Computed values

According to HSE06 (relaxed in HSE06), substitutional F at the O site in amorphous InGaZnO₄ (O site originally coordinated by two Ga (1.86, 1.90 Å), one Zn (2.06 Å) and one In (2.29 Å)) (remark: a learned potential made the glass; not checked against measurements; one site in one model; the ion has left its site, so it's more like an interstitial near a neutral vacancy) has a (+/-) defect level below the bottom of the conduction band of -0.59 eV.